CaHg2Sn2Sr3 in P-4m2, #115 / BLYP / bulk modulus B 32 GPa